monoclinic MnPSe4 (C2/m, No. 12), two-dimensional structure, 1 ML by r²SCAN+rVV10 => D(E) averaged from about 0.2 eV below to about 0.2 eV above EF 0.289 states/eV per atom, spin polarization near the Fermi level -3.27 %, largest local spin magnetic moment μ_spin 3.083 Bohr magnetons